Relaxed structures from a DFT study of the aqueous oxidation of the Si-H bond of SiH3-H by H2O2 with NH3; 3 further explicit waters, its parts already together

They can include metastable forms and fragments. Learned potentials proposed many of the starting structures.

The reactants' complex (15 H, 1 N, 5 O and 1 Si atoms, singlet), relaxed in B3LYP-D4 in a continuum of water:
22
pbc="F F F"
Si -0.181 2.059 1.307
H 1.213 1.876 0.838
O 0.452 -2.454 -0.867
O 1.351 -1.33 -0.768
N 1.84 -1.223 1.834
O -1.964 -1.416 -0.292
O -2.162 0.761 -1.922
O 0.54 0.844 -2.204
H -0.949 2.838 0.305
H -0.819 0.735 1.503
H -0.173 2.793 2.597
H -0.441 -2.053 -0.664
H 0.834 0.675 -3.112
H 2.372 -2.033 2.162
H 1.55 -1.273 0.247
H 2.378 -0.393 2.094
H -1.936 -1.09 0.62
H 0.975 -1.197 2.38
H -2.098 -0.604 -0.846
H -2.434 1.567 -1.458
H -1.186 0.864 -2.068
H 0.837 0.055 -1.685

The products' complex (15 H, 1 N, 5 O and 1 Si atoms, singlet), relaxed in B3LYP-D4 in a continuum of water:
22
pbc="F F F"
Si 0.498 2.363 -1.705
H 1.52 1.263 2.126
O 0.249 1.039 -0.815
O -1.847 -2.103 1.269
N 0.69 0.766 1.788
O 0.92 -2.071 1.455
O 1.606 -1.211 -1.098
O -2.133 -0.019 -0.465
H -0.759 2.874 -2.333
H 1.462 2.127 -2.823
H 1.056 3.494 -0.899
H -1.984 -1.376 0.606
H -2.24 -2.891 0.865
H 0.833 -0.264 1.87
H 0.516 0.979 0.746
H -0.118 1.048 2.351
H 1.193 -1.882 0.526
H -0.058 -2.183 1.4
H 1.21 -1.713 -1.825
H 1.09 -0.35 -1.06
H -2.471 -0.287 -1.332
H -1.233 0.395 -0.646

An intermediate (15 H, 1 N, 5 O and 1 Si atoms, singlet), relaxed in B3LYP-D4 in a continuum of water:
22
pbc="F F F"
Si -1.657 2.414 -0.524
H -1.615 1.503 -1.71
O -0.506 0.871 0.18
O -0.003 1.101 1.522
N 1.62 -0.165 -1.113
O 1.659 -1.111 2.182
O -1.605 -1.577 0.258
O 0.851 -2.697 -0.039
H -0.478 3.266 -0.179
H -2.589 2.107 0.599
H -2.501 3.525 -1.176
H 0.793 0.326 -0.644
H 0.54 1.905 1.42
H -0.107 -2.444 0.019
H 2.504 0.192 -0.737
H 1.599 -0.014 -2.126
H 1.45 -1.759 1.478
H 1.098 -0.337 1.966
H -1.255 -0.642 0.235
H -2.214 -1.637 -0.493
H 0.877 -3.649 -0.215
H 1.538 -1.179 -0.903
